Simulation summary

Rb7Li5Cd3Mn2Fe2S14 (space group Cm, no. 8)
functional: r2SCAN+rVV10
computed electronic band gap: 0.97 eV

PtIrBr7 (space group Cmc2_1, no. 36), no spin
functional: r2SCAN+rVV10
computed electronic band gap: 1.14 eV

Rb3K(BF4)4 (space group P-4m2, no. 115)
functional: HSE06
computed electronic band gap: 10.21 eV

Sr3ScMoO6 (space group R-3c, no. 167)
functional: HSE06
computed electronic band gap: 2.38 eV

Li2ScGa (space group Fm-3m, no. 225)
functional: r²SCAN
computed electronic band gap: 0.00 eV

CuCo3O4 (space group C2/m, no. 12)
functional: r2SCAN+U
computed electronic band gap: 0.84 eV

β-Ti3Au (space group Pm-3n, no. 223)
functional: r²SCAN
computed electronic band gap: 0.00 eV
lab value: band gap = 0 eV (A15, a metal, no gap)

CaCd7Al4As4S8 (space group R3m, no. 160)
functional: r2SCAN+rVV10
computed electronic band gap: 1.65 eV

MgSiO3 (space group C2/m)
functional: r²SCAN
computed electronic band gap: 5.49 eV
lab value: MgSiO3 (enstatite, Pbca): band gap = 8.8 eV (300 K, normal-incidence specular reflectance)

MgSO3·5H2O (space group P1, no. 1)
functional: HSE06
computed electronic band gap: 6.26 eV

Mn4RhAl (space group Amm2, no. 38)
functional: r²SCAN
computed electronic band gap: 0.00 eV

Zn2NiO4 (space group P4_122, no. 91)
functional: r2SCAN+U
computed electronic band gap: 0.97 eV